Simulation summary

The La_Hf-Zr_Hf associate in monoclinic HfO₂ (+2 charge state, S = 3/2, symmetry close to C1) was studied in DD-PBE0 on HSE06 geometries, where its combined contribution of all hafnium atoms to the net spin magnetisation equals -0.08 electrons, its combined contribution of all lanthanum atoms to the net spin magnetisation equals 0.04 electrons, its combined contribution of all oxygen atoms to the net spin magnetisation equals 3.06 electrons and its combined contribution of all zirconium atoms to the net spin magnetisation equals -0.03 electrons.